Calculated properties

Task: estimate the DD-PBE0 on HSE06 geometries result for Mn substituting for Hf in m-hafnium dioxide (charge -1, spin 2, about C1 symmetry, nucleus: O with 3 Hf at 2.08 to 2.18 Å and 1 Mn at 2.26 Å, 2.26 Å from the atom with the most spin).
Answer: isotropic ¹⁷O hyperfine coupling a -10.9 MHz, axial ¹⁷O hyperfine coupling b (A∥ = a + 2b) -1.87 MHz, quadrupole coupling eQVzz/h of ¹⁷O -0.82 MHz and net spin on the atom (in its Voronoi cell) 0.048 electrons

Task: estimate the HSE06 result for a defect pair of Sn substituting for Si and N substituting for O in α-quartz silicon dioxide (charge 0, spin 1/2, about C1 symmetry, nucleus: O with 2 Si at 1.61 to 1.62 Å, 2.65 Å from the atom with the most spin).
Answer: isotropic ¹⁷O hyperfine coupling a -4.05 MHz, axial ¹⁷O hyperfine coupling b (A∥ = a + 2b) -7.45 MHz, quadrupole coupling eQVzz/h of ¹⁷O -5.22 MHz, field-gradient asymmetry η 0.36, net spin on the atom (in its Voronoi cell) 0.039 electrons and net s spin on the atom (in its PAW sphere) 0.001 electrons

Task: estimate the r²SCAN on HSE06 geometries result for Ge substituting for Al in alpha-aluminium oxide (charge 0, spin 1/2, about C3 symmetry, nucleus: O with 3 Al at 1.85 to 1.97 Å and 1 Ge at 2.12 Å, 2.12 Å from the atom with the most spin, mean of 3 alike) (remark: this charge is never the stable one; in a test radical the isotropic part was over 25% off the all-electron value).
Answer: isotropic ¹⁷O hyperfine coupling a -55.8 MHz and axial ¹⁷O hyperfine coupling b (A∥ = a + 2b) -10.0 MHz